First-principles data

1. MgPtSn [F4̄3m, No. 216]: the relaxation of a second structure type (r2SCAN) calculated functional's gap in the PbFCl-type form 0.00 eV
2. MnAu₃ [P6₃/mmc, No. 194]: r²SCAN bulk modulus 138 GPa
3. chalcopyrite CuAlTe₂: AFQMC on cohesion (with the RPA's size correction) cohesive energy by AFQMC 3.466 eV per atom, share of the cohesive energy that comes from correlation 46 %
4. CuIn₂AsTe₂ [I4̄m2, No. 119]: r2SCAN+rVV10 density 5.88 g/cm³, energy above competing phases 2 meV/atom, cohesive energy 3.24 eV/atom
5. ordered Hf₀.₅Ti₀.₅N [P4/mmm, No. 123]: r²SCAN bulk modulus 283 GPa
6. Li2CuAl [F-43m]: r²SCAN formation energy -0.17 eV per atom
7. Mn₂CoAl₂B₂ (101) surface [Cmmm, No. 65]: r²SCAN work function 4.78 eV
8. CeRu₄Sb₁₂ [Im3̄, No. 204]: r²SCAN shear modulus 59 GPa, Young's modulus 149 GPa